First-principles data

With r2SCAN meta-GGA, we obtain for ScHfIn in I4mm a ρλ product along the least favorable axis of 38.9 ×10⁻¹⁶ Ω m².